AgAl [No. 227] was studied in GGA-PBEsol, where its DOS within ~0.2 eV of EF equals 0.456 states/eV per atom and its average Fermi velocity equals 8.787 10⁵ m/s.